Computed values

* tetragonal La2Zr2O5Se2 (space group I4/mmm, #139), p-type conduction: r2SCAN + spin-orbit coupling S (300 K, doping 1e+18 cm⁻³) 471 uV/K, S (300 K, doping 1e+19 cm⁻³) 273 uV/K, S (300 K, doping 1e+20 cm⁻³) 87 uV/K, S (300 K, doping 1e+21 cm⁻³) 34 uV/K
* orthorhombic HgCd2Se2S (space group Cmc21, #36), free carriers (electrons): HSE06 + spin-orbit coupling S (300 K, doping 1e+18 cm⁻³) -207 uV/K, S (300 K, doping 1e+19 cm⁻³) -68 uV/K
* Ag2InAlTe4 (space group I-4), holes: r2SCAN + spin-orbit coupling (remark: The undoped crystal's own electrons and holes change the coefficient by 10 μV/K or more up to 10¹⁸ per cm³ at 900 K, and the second set's often at heavier doping and lower temperature too. Those values hang on the gap, and on giving electrons and holes the same relaxation time. r2SCAN usually makes a gap too narrow. HSE06 gives these bands a gap of 1.32 eV) S (300 K, doping 1e+18 cm⁻³) 450 uV/K, S (300 K, doping 1e+19 cm⁻³) 265 uV/K, S (300 K, doping 1e+20 cm⁻³) 119 uV/K, S (300 K, doping 1e+21 cm⁻³) 37 uV/K
* CuInP2Se6 (space group P-31c), holes: r2SCAN + spin-orbit coupling (remark: The undoped crystal's own electrons and holes change the coefficient by 10 μV/K or more up to 10¹⁹ per cm³ at 600 K and up to 10²⁰ at 900 K, and the second set's often at heavier doping and lower temperature too. Those values, of which some even have their sign reversed, hang on the gap, and on giving electrons and holes the same relaxation time. r2SCAN usually makes a gap too narrow. HSE06 gives these bands a gap of 1.22 eV) S (300 K, doping 1e+18 cm⁻³) 702 uV/K, S (300 K, doping 1e+19 cm⁻³) 504 uV/K, S (300 K, doping 1e+20 cm⁻³) 309 uV/K, S (300 K, doping 1e+21 cm⁻³) 124 uV/K